DFT results

* freestanding ZrO2 membrane with (010) faces and 5 cation layers, derived from the monoclinic P21/c polymorph, no adsorbates: one-shot HSE06 on r2SCAN+rVV10 orbitals and geometries (remark: this method missed its lab check; the k-mesh can miss a band edge) ionisation energy (from the bulk band edge, mean of both faces) 8.79 eV